Computed values

Sr2NiCuAs2 [No. 187] (on the lattice of Sr2NiCuP2) was studied in PBEsol (remark: doubtful: two programs disagree under PBEsol), where its intraband plasma frequency ω_p (E ∥ c) equals 0.355 eV and its c-axis resistivity–mean free path product equals 495.2 10⁻¹⁶ Ω m².